{"compound": "third transition state of the Si-O bond rupture mechanism in the wet etching of SiO2 by aqueous OH⁻ (cluster model SiF3-OSi(OH)3)", "system": "6 further explicit waters, etchant at 1 mol/L, associative path; at this point: Si-O forms", "method": "ωB97M-V/SMD//B3LYP-D4", "Wiberg bond order (WBO) of the silicon–oxygen bond to the leaving group": 0.61, "q_IAO(central Si) [e]": 1.99, "IAO atomic charge on the departing O atom [e]": -1.04, "bond order (Wiberg) of the nascent Si–O bond": 0.06}